Within r²SCAN, Ti<sub>4</sub>Mn<sub>3</sub>Ru (space group Pmmm, orthorhombic) is found to have a L* (CIELAB colour) of 76, a CIE 1976 a* coordinate of 1, a CIELAB b* of 1 and a CIELAB chroma C* of 1.